Simulation summary

HSE06 on r2SCAN geometries run on a-InGaZnO4 (cooling rate 270 K/ps), O atom (bonded to 2 In, 1 Ga and 1 Zn; 3.77 Å from the defect) at an O vacancy (charge +2; the missing O was bonded to 1 In, 1 Ga and 1 Zn; nearest metals Ga at 1.7 Å, Zn at 2.4 Å, In at 2.9 Å, Zn at 3.1 Å and In at 3.6 Å) (remark: such values missed their lab check; a learned potential made the glass; the structure isn't a minimum in HSE06) finished: ¹⁷O C_Q = 2.21 MHz